Simulation summary

monoclinic ZrO<sub>2</sub>, yttrium–vacancy defect pair (Y<sub>Zr</sub>–V<sub>O</sub>), in its lowest form at each charge by HSE (remark: not checked against measurements) → relaxation volume ΔV<sub>rel</sub> of the 0 charge state 3.8 Å3
monoclinic HfO<sub>2</sub>, sulfur–copper defect pair (S<sub>O</sub>–Cu<sub>i</sub>), in its lowest form at each charge by r²SCAN (remark: not checked against measurements) → relaxation volume for q = +2, E<sub>F</sub> at the VBM 11.2 Å3, relaxation volume in charge state +2 with the Fermi level at the conduction band minimum 12.9 Å3
zinc-blende GaAs in F-43m, arsenic–tellurium defect pair (As<sub>Ga</sub>–Te<sub>As</sub>), in its lowest form at each charge by r²SCAN → relaxation volume for q = +1, E<sub>F</sub> at the VBM 17.1 Å3, relaxation volume in charge state +1 with the Fermi level at the conduction band minimum 34.9 Å3, dΔE_f/dε for (001) in-plane biaxial strain (positive in tension), q = +1, ε<sub>F</sub> = 0 at the VBM -89 meV/%, lowest slope of formation energy vs. tensile strain among defect orientations, uniaxial stress along [110], charge +1, Fermi level at the valence band maximum -59 meV/%, max. dE_f/dε over orientations (uniaxial stress ∥ [110], tensile ε > 0, q = +1, E<sub>F</sub> = E<sub>VBM</sub>) -29 meV/%
cubic Sc<sub>2</sub>O<sub>3</sub> in Ia-3, magnesium–vacancy defect pair (Mg<sub>Sc</sub>–V<sub>Sc</sub>), in the lowest form on its migration path by GGA-PBEsol (remark: the pair may not be bound; a rival form or path lies close; not checked against measurements) → relaxation volume for q = -4, E<sub>F</sub> at the VBM 11.4 Å3, relaxation volume in charge state -4 with the Fermi level at the conduction band minimum 7.5 Å3
cubic Y<sub>2</sub>O<sub>3</sub> in Ia-3, arsenic interstitial, in the lowest form on its migration path by GGA-PBEsol (remark: not checked against measurements) → relaxation volume for q = +3, E<sub>F</sub> at the VBM 12.3 Å3, relaxation volume in charge state +3 with the Fermi level at the conduction band minimum 24.5 Å3
β-Ga<sub>2</sub>O<sub>3</sub>, beryllium–iron defect pair (Be<sub>Ga</sub>–Fe<sub>Ga</sub>), in its lowest form at each charge by DD-r²SCAN (remark: not checked against measurements) → relaxation volume for q = -1, E<sub>F</sub> at the VBM -5.1 Å3, relaxation volume in charge state -1 with the Fermi level at the conduction band minimum -12.3 Å3
HfZrO4 in Pc, La on Zr's site next to interstitial H, an ordered alloy, in its lowest form at each charge by DD-r²SCAN (remark: not checked against measurements) → relaxation volume for q = -2, E<sub>F</sub> at the VBM 15.7 Å3, relaxation volume in charge state -2 with the Fermi level at the conduction band minimum 11.4 Å3, dΔE_f/dε for (001) in-plane biaxial strain (positive in tension), q = -2, ε<sub>F</sub> = 0 at the VBM -197 meV/%, slope of defect formation energy vs. tensile strain, uniaxial stress along [100], charge -2, Fermi level at the valence band edge -23 meV/%
zinc-blende InP in F-43m, Ag on In's site, in its lowest form at each charge by HSE → relaxation volume for q = -1, E<sub>F</sub> at the VBM -4.7 Å3, relaxation volume in charge state -1 with the Fermi level at the conduction band minimum -18.9 Å3, dΔE_f/dε for (001) in-plane biaxial strain (positive in tension), q = -1, ε<sub>F</sub> = 0 at the VBM 19 meV/%, lowest slope of formation energy vs. tensile strain among defect orientations, uniaxial stress along [110], charge -1, Fermi level at the valence band maximum -11 meV/%, max. dE_f/dε over orientations (uniaxial stress ∥ [110], tensile ε > 0, q = -1, E<sub>F</sub> = E<sub>VBM</sub>) 30 meV/%